Ag2MoO4 (P-1) | r²SCAN | G: 15 GPa | E-modulus: 41 GPa
Ni2MnGa (I4/mmm) | r²SCAN | G: 69 GPa | E-modulus: 183 GPa
Lu2HgO4 (C2/m) | r²SCAN | G: 54 GPa | E-modulus: 143 GPa
ZnBe2S3 (Cc) | r²SCAN | G: 55 GPa | E-modulus: 138 GPa
AcPt2Al (P6_3/mmc) | r²SCAN | G: 36 GPa | E-modulus: 98 GPa
Cs5GeAs3 (Pnma) | r²SCAN | G: 7 GPa | E-modulus: 18 GPa
Ca3Rh4Ga4 (I-43m) | r²SCAN | G: 37 GPa | E-modulus: 98 GPa
LaPt6Ga4 (P-6m2) | r²SCAN | G: 45 GPa | E-modulus: 125 GPa
Mg3Au4Zn (Im-3m) | r²SCAN | G: 28 GPa | E-modulus: 77 GPa
Zr2MnFe3 (P63/mmc) | r²SCAN | G: 79 GPa | E-modulus: 196 GPa
SrPd3P2 (C2/m) | r²SCAN | G: 46 GPa | E-modulus: 123 GPa
Fe3ZnC (R-3m) | r²SCAN | G: 93 GPa | E-modulus: 233 GPa
Cs2TeOF4 (Cmcm) | r²SCAN+rVV10 | G: 12 GPa | E-modulus: 32 GPa
FeTiTaO6 (P4_2nm) | r²SCAN | G: 104 GPa | E-modulus: 271 GPa
Cs3PdBr5 (P4/mbm) | r²SCAN+rVV10 | G: 6 GPa | E-modulus: 15 GPa
Ba4Nb2WO12 (R-3m) | r²SCAN | G: 57 GPa | E-modulus: 146 GPa
Ac3P2S (Immm) | GGA-PBEsol | G: 42 GPa | E-modulus: 107 GPa
ScAu2In (Fm-3m) | r²SCAN | G: 27 GPa | E-modulus: 75 GPa
Li4TaNb3O12 (R3) | r²SCAN+rVV10 | G: 76 GPa | E-modulus: 190 GPa
BaTa4O6 (P4/mmm) | r²SCAN | G: 135 GPa | E-modulus: 337 GPa
V9Te8 (P1) | r²SCAN | G: 31 GPa | E-modulus: 76 GPa
LaScPt (P4/nmm) | r²SCAN+rVV10 | G: 13 GPa | E-modulus: 37 GPa
AgB26N27 (Cm) | r²SCAN+rVV10 | G: 85 GPa | E-modulus: 210 GPa
Heusler ScPd2In (Fm-3m) | r²SCAN | G: 44 GPa | E-modulus: 120 GPa
Sc2MgHf (P4/mmm) | r²SCAN+rVV10 | G: 38 GPa | E-modulus: 95 GPa
Cs2HfO3 (Cmcm) | r²SCAN | G: 21 GPa | E-modulus: 55 GPa
AgBiBr4 (P2/c) | r²SCAN+rVV10 | G: 8 GPa | E-modulus: 23 GPa
PmTiSbO6 (P312) | r²SCAN | G: 68 GPa | E-modulus: 178 GPa
YTh4 (Immm) | r²SCAN | G: 34 GPa | E-modulus: 83 GPa
WRh7 (Cmmm) | r²SCAN | G: 160 GPa | E-modulus: 404 GPa
AcNi2Ge (Pnma) | r²SCAN | G: 35 GPa | E-modulus: 93 GPa
PbPo (Fm-3m) | r²SCAN+rVV10 | G: 25 GPa | E-modulus: 63 GPa